Simulation summary

1. Ca2IrB (R3m, no. 160), C_{B} center, substitution level 1/13: PBEsol density of states within about 0.4 eV of the Fermi energy 0.598 states/eV per atom
2. Sc4AsS3 (I4/mmm, no. 139): PBEsol enthalpy of formation -1.9 eV per atom
3. (11-20) Sc4Zn3Al surface (R-3m, no. 166), t_film = 11.7 Å: HSE06 (remark: doubtful: it includes the strain energy of another functional's geometry) E_surf 1.5 J/m^2
4. ZrTi2PdNi3P4 (Pm, no. 6): HSE06 (remark: doubtful: it includes the strain energy of another functional's geometry) energy of mixing ΔE_mix (reference states: Zr3PdNi3P4 and Ti3PdNi3P4, both in space group Pm) 18.77 meV per atom